DFT results

ωB97X-D3(BJ) predicts that the transition state of the gas-phase protolysis Ta(CH3)Cl4 + HCl → TaCl5 + CH4 (singlet path) has a bond-forming H···C distance of 1.59 Å and a BO_Mayer(H–C) of the forming bond of 0.20.
ωB97X-D3(BJ) gives the product complex of the gas-phase protolysis Rh(EtCp)(chd) + HCl → Rh(chd)Cl + EtCpH (singlet; EtCpH: 1-ethylcyclopentadiene, chd: 1,3-cyclohexadiene) a separation of the hydrogen and carbon atoms between which the reaction forms a bond of 1.10 Å and a Mayer bond order of the new H–C bond made by the reaction of 0.93.